Crystal; Space group; Case; Theory; Enthalpy of formation [eV per atom]
Tl2Cu2SnSe4; C222; -; HSE06 hybrid DFT; -0.3
CuAu-ordered copper aluminium diselenide; P4̄m2; -; HSE06 hybrid DFT; -0.8
Cu2BeSiTe4; I-4; -; r2SCAN meta-GGA; -0.2
TiAgO₃; Pbcm; -; r2SCAN meta-GGA; -1.9
Li3Ba3Sn2Bi; P-6m2; no spin; r2SCAN meta-GGA; -0.7
Pt₈Y₇As₅; P4/mmm; -; r2SCAN meta-GGA; -1.3
Na2AlSi3O8(OH); P-1; -; r2SCAN meta-GGA; -2.7
Li₄KBr₅; P2₁; -; r²SCAN+rVV10; -1.7
Ta₄La₃N₃; P4/nmm; -; r2SCAN meta-GGA; -0.8
LaH3; Fm-3m; -; r²SCAN+rVV10; -0.7
SnPdF₈; P1̄; nonmagnetic calculation; r2SCAN meta-GGA; -1.9
BiK₂Br₆; P2₁/c; -; r²SCAN+rVV10; -1.2